Simulation summary

We ran GGA-PBEsol on TiPtO4 (space group I41md) (remark: without LO-TO splitting) and found that its highest optical phonon frequency at Γ is 755 cm⁻¹.
When the La-Au-Zn compound La$_2$AuZn (space group Pm, No. 6) is calculated with GGA-PBEsol (remark: without LO-TO splitting), the highest optical phonon frequency at Γ is 153 cm⁻¹.